formula	space group	case	functional	remark	result
N substituting for O at the 180° domain wall on (100) in ferroelectric orthorhombic (Pca2_1) ZrO2	-	with the tetragonal pattern kept and the polar layers in register, charge -1, defect at (0.25, 0.75, 0.25) of the non-polar parent's cell, 3-fold O site, one defect per 51 Å² of wall	r²SCAN on r²SCAN+rVV10 geometries	not checked against measurements; the fixed cell favours places midway through a step; uncorrected for its images' field, which can attract the wall	binding energy to the wall (positive if they attract) 0.093 eV
low-density a-InGaZnO4 model with ρ = 5.53 g·cm⁻³	-	Ga atom (with a share of the trapped electrons; neighbours O at 1.86, 1.86 and 1.93 Å; nearest metal In at 2.65 Å; 1.8 Å from the defect) at an O vacancy (charge 0; the missing O was bonded to 2 In and 1 Ga; nearest metals Ga at 1.8 Å, In at 1.8 Å, In at 2.7 Å, Ga at 2.9 Å and Zn at 3.3 Å)	LAK on r²SCAN geometries	such values missed their lab check; a learned potential made the glass	quadrupole coupling C_Q of ⁷¹Ga 12.4 MHz; field-gradient asymmetry η 0.65
solid Gd(iPr-guan)3	-	molecular crystal, space group P-1, 2 formula units per primitive cell	rev-vdW-DF2	-	mean Gd-N bond length 2.412 Å; shortest intermolecular H-H contact 2.18 Å; shortest intermolecular C-H contact 2.76 Å; shortest intermolecular C-C contact 3.50 Å
amorphous TiO2 film surface with an areal OH density of 4.1/nm²	-	tetrakis(dimethylamido)titanium adsorbed on a full inhibitor layer of butanethiol (bound by BuSH + OH* → C4H9S* + H2O; 2.7 per nm²), less one molecule per cell,, 1.46 nm² cell, gas at 10 Pa	transition-state theory on optB88-vdW//r²SCAN+rVV10	not checked against measurements; one patch of a glass that a learned potential made; with estimated vibrations	log10 of the equilibrium fractional coverage by the intact molecule, ignoring reactions (250 °C) -0.7
aqueous Sc(OH)F(H2O)-OSc(OH)2(H2O) + F⁻ reaction (Sc–O cleavage, Sc2O3 cluster model)	-	3 further explicit waters, etchant at 1 mol/L, a path on which the metal first binds the new group	ωB97M-V/SMD//B3LYP-D4	this method missed its lab check; the metal has fewer neighbors than in many solids, so may react far more easily than its film; the metal may hold too few waters; ωB97M-V's barriers on metals are below measured ones; forms with a further bridge, which can be much lower, were left out	Gibbs energy barrier at 25 °C (largest rise from the reactants or any minimum reached first) 52.4 kJ/mol; log10 of the Eyring rate per bond in s⁻¹ (25 °C, 1 mol/L of etchant) 3.6
amorphous In-Ga-Zn oxide (In:Ga:Zn = 3:1:2)	-	O atom (bonded to 2 In and 2 Ga; 2.69 Å from the defect) at interstitial H (charge -1; as H on metal; nearest metals Ga at 1.7 Å, In at 1.9 Å, Zn at 2.2 Å, Ga at 3.0 Å and In at 3.4 Å)	HSE06 on r²SCAN geometries	such values missed their lab check; a learned potential made the glass; the structure isn't a minimum in HSE06; usually not the lowest form at this charge	quadrupole coupling C_Q of ¹⁷O -3.46 MHz
reaction BF(NH3)(g) → BF(g) + NH3(g)	-	-	B2GP-PLYP-D3(BJ)//ωB97X-D3(BJ)	not checked against measurements	bond dissociation energy at 0 K 0.04 eV
reaction Ru(EtCp)* → Ru(cyclo[C(CHCH3)CHCHCHCH])* + H* on Ru(10-11)	-	-	rev-vdW-DF2	-	C-H distance in the transition state (breaking bond) 1.57 Å; magnitude of the transition state's imaginary frequency (rigid slab) 893 cm-1; net Bader charge on the adsorbate in the transition state -0.08 e; zero-point correction to the forward barrier -0.17 eV
CaCu2P2	I4/mmm	r2SCAN structure	HSE06 + Boltzmann transport with a constant mean free path	the same calculation in r2SCAN missed its lab check; the mean Hall coefficient's sign depends on the scattering that is assumed	ordinary weak-field Hall coefficient at 295 K (negative if electron-like) (field along a) 3.15 ×10⁻¹⁰ m³/C; ordinary weak-field Hall coefficient at 295 K (negative if electron-like) (field along c) -21.2 ×10⁻¹⁰ m³/C; ordinary weak-field Hall coefficient at 295 K (negative if electron-like) (averaged over directions) -4.96 ×10⁻¹⁰ m³/C
osmium	P6_3/mmc	γ-line for a rigid shift of 1/3[-12-10] on the (10-10) plane, under 3% compressive strain along the plane's normal, counting the work against that constant stress	PBEsol on r²SCAN geometries	not checked against measurements	unstable stacking fault energy (also relaxed sideways) 2011 mJ/m²
FeSi-type cobalt monosilicide	-	S_Si	RPBE	not checked against measurements	lowest principal value of the elastic dipole (positive if it expands the crystal) -0.5 eV; middle principal value of the elastic dipole (positive if it expands the crystal) 2.2 eV; highest principal value of the elastic dipole (positive if it expands the crystal) 2.2 eV
tantalum trialuminide	I4/mmm	stoichiometric crystal, D022 structure	RPBE + transition-state theory with r²SCAN vibrations	the same calculation in r2SCAN missed its lab check on diffusion in compounds; a lower path may exist	Arrhenius activation energy at 300 °C of the net-transport (not tracer) diffusivity of Ta (along c) 3.94 eV; log10 of the net-transport (not tracer) diffusivity of Ta in cm²/s at 100 °C (along c) -53.2; log10 of the net-transport (not tracer) diffusivity of Ta in cm²/s at 300 °C (along c) -34.6; log10 of the net-transport (not tracer) diffusivity of Ta in cm²/s at 400 °C (along c) -29.5